Calculated properties

Ni₄ScZn [F-43m, cubic], (331) face, slab: large by RPBE => RPBE adsorption energy of S -2.432 eV
NbPt₈ [I4/mmm, tetragonal], (301) face, slab: large by RPBE => RPBE adsorption energy of S -1.63 eV
PdSn₃Y₃ [C2/m, monoclinic], (010) face, slab: large by RPBE => RPBE adsorption energy of S -3.726 eV
AuCu II, (1110) face, slab: large by RPBE => RPBE adsorption energy of S -0.55 eV